optB88-vdW//rev-vdW-DF2 run on reaction CN* → C* + N* on Si-terminated tetragonal MoSi2(112) (remark: not checked against measurements; the surface itself rearranges) finished: ΔE_rxn (species adsorbed separately) = -0.15 eV
optB88-vdW//rev-vdW-DF2 run on surface reaction SiFI2* → SiI2* + F* on the Ni-terminated δ-Ni2Si(100) surface (axes b < a < c) (remark: not checked against measurements; a bond is so stretched that an adsorbate may be little more than its pieces) finished: ΔE_rxn (species adsorbed separately) = 0.53 eV
r2SCAN+rVV10//rev-vdW-DF2 run on surface decomposition of MoOCl4* to MoCl4* + O* on the Si termination of Mo5Si3(110) (remark: this method puts whole depositions too far uphill; a bond is so stretched that an adsorbate may be little more than its pieces) finished: ΔE_rxn (species adsorbed separately) = -1.07 eV
rev-vdW-DF2//r2SCAN+rVV10 run on amorphous SiO2 surface with an OH density of 4.1 nm⁻², reaction Ru(C6H6)(chd) → Ru(C6H6)* + chd (with further changes of bonds; Ru(C6H6)(chd) = (benzene)(1,3-cyclohexadiene)ruthenium), 1.45 nm² of surface per supercell (remark: not checked against measurements; one patch of a glass that a learned potential made; the slab has a lower form) finished: overall reaction energy, separated reactants to separated products (annealed surface) = 1.14 eV